Computed values

Formula & Case & Method & Remark & O 1s XPS binding energy shift (initial-state approximation) referenced to the mean of all O sites in the defect-free film [eV] & Change in the atom's initial-state O 1s binding energy on introducing the defect [eV] \\
\hline
amorphous multicomponent oxide with In, Ga and Zn cations in a mole ratio of 5:1:3 & O atom (bonded to 2 In, 1 Ga and 1 Zn; 2.69 Å from the defect) at an O vacancy with one H 3.8 Å away (charge -1; as H on metal; the missing O was bonded to 1 Ga and 2 Zn; the metals nearest to the vacant site are In at 1.6 Å, In at 1.8 Å, Zn at 1.9 Å, Zn at 3.5 Å and In at 3.6 Å) & r2SCAN meta-GGA & not checked against measurements; a learned potential made the glass; it may ionize in a larger cell; metals trap two of the electrons, and in HSE06 such forms are almost never as stable as charge +1; without the cell's charged background, about 0.2 eV higher per unit of positive charge; with the core hole its sign may differ & 0.02 & -0.06 \\